At the DFT (PBEsol) level, MnAl6Pb2 [P-62m] shows a density of states within about 0.2 eV of the Fermi level of 0.369 states/eV per atom, a spin polarisation near the Fermi level of -11.40 %, a shear modulus (Hill average) of 23.06 GPa, a Young's modulus (Hill average) of 61.80 GPa, an elastic constant C11 of 93.49 GPa and an elastic constant C12 of 62.79 GPa. At the r2SCAN meta-GGA level, In4Al3Sb7 [R3m] (R3m ordering, 43% unlike pairs) shows an energy of formation of -0.23 eV per atom. At the r2SCAN meta-GGA level, TiNbRu2Co2 [Imm2] (+2.25% biaxial strain in the (010) plane, other dimensions held) shows a mean distance to the nearest neighbour of 2.581 Å, a shortest distance from Ti to its first shell of neighbours of 2.833 Å and a longest distance from Ti to its first shell of neighbours of 3.041 Å. According to PET-OMAD-S (machine-learned potential), HgZn4S2Te3 [R3m] (+0.5% biaxial strain in the (0001) plane) has a volume of 25.6 Å³ per atom.